Task: estimate the r²SCAN+rVV10 result for MgGaAlTe3Se (space group P1) (temperature: 600 K).
Answer: median free path (heat carriers) 42 nm, median speed (heat carriers) 1.9 km/s and median lifetime (heat carriers) 20 ps

Task: estimate the r²SCAN result for Na2PtS2 (space group Cmc21).
Answer: largest Pockels coefficient 2.83 pm/V, largest n3r 45.1 pm/V and largest n3r over the permittivity along the field 3.29 pm/V

Q: What does r²SCAN give for CaPtO3 (space group Cmcm)?
A: The mean phonon frequency (Ca) is 231 cm-1, the mean phonon frequency (Pt) is 197 cm-1 and the mean phonon frequency (O) is 475 cm-1.

Task: estimate the r²SCAN+rVV10 result for AuAsS (space group Pca2_1) (temperature: 600 K).
Answer: lattice thermal conductivity 5.8 W/(m K), isotopically pure lattice thermal conductivity 5.8 W/(m K), lattice thermal conductivity in 100 nm grains 3.6 W/(m K), lattice thermal diffusivity 3.1 mm²/s, isochoric heat capacity 1.86 MJ/(m³ K) and heat capacity weighted anharmonic linewidth percent of frequency 2.1

Q: What does r²SCAN give for LaBiO4 (space group C2/c)?
A: The strongest infrared line is 459 cm-1, the strongest infrared line's intensity is 799 km/mol, the total infrared intensity is 4722 km/mol and the highest polar longitudinal frequency is 635 cm-1.

Q: What does r²SCAN+U give for CaCoP2O7 (space group P-1) (at 600 K)?
A: The frequency below which heat is carried (50%) is 97 cm-1 and the frequency below which heat is carried (90%) is 942 cm-1.

Task: estimate the r²SCAN result for Sr2Mg17 (space group P6_3/mmc).
Answer: calculated band gap 0.00 eV

Task: estimate the r²SCAN+rVV10 result for WMo2Te6 (space group P-6m2).
Answer: energy of formation -0.22 eV/atom